Simulation summary

first transition state in the aqueous cleavage of the Zn-O bond of Zn(OH)(H2O)2-OIn(OH)2(H2O) (a cluster model of an oxide of In, Ga, Zn or Sn, such as IGZO or ITO) by oxalic acid, 3 further explicit waters, etchant at 1 mol/L, a path on which the metal first binds the new group; at this point: Zn-O forms by ωB97M-V/SMD//B3LYP-D4 -> Zn-O Wiberg bond order (forming bond) 0.04
the third transition state in the aqueous cleavage of the Zn-O bond of Zn(OH)(H2O)2-OZn(OH)(H2O)2 (a cluster model of an oxide of In, Ga, Zn or Sn, such as IGZO or ITO) by two HF, 3 further explicit waters, etchant at 1 mol/L, its parts already together, a path on which the metal first binds the new group; at this point: H transfer by ωB97M-V/SMD//B3LYP-D4 -> Zn-O Wiberg bond order (bond to the leaving group) 0.13, intrinsic atomic orbital charge on the central Zn 1.57 e, intrinsic atomic orbital charge on the leaving O -0.94 e
the second transition state in the aqueous cleavage of the Zn-O bond of Zn(OH)(H2O)2-OGa(OH)2(H2O) (a cluster model of an oxide of In, Ga, Zn or Sn, such as IGZO or ITO) by HF2⁻, 3 further explicit waters, etchant at 1 mol/L, a path on which the metal first binds the new group; at this point: Zn-F forms by ωB97M-V/SMD//B3LYP-D4 -> Zn-O Wiberg bond order (bond to the leaving group) 0.14, Zn-F Wiberg bond order (forming bond) 0.04
first intermediate in the aqueous cleavage of the Zn-O bond of Zn(OH)(H2O)2-OIn(OH)2(H2O) (a cluster model of an oxide of In, Ga, Zn or Sn, such as IGZO or ITO) by H2O2 (keeping its O-O bond), 3 further explicit waters, etchant at 1 mol/L, a path on which the metal first binds the new group; at this point: with the bond whole and a new group other than water on the metal by ωB97M-V/SMD//B3LYP-D4 -> Zn-O Wiberg bond order (bond to the leaving group) 0.13, intrinsic atomic orbital charge on the central Zn 1.56 e, intrinsic atomic orbital charge on the leaving O -1.01 e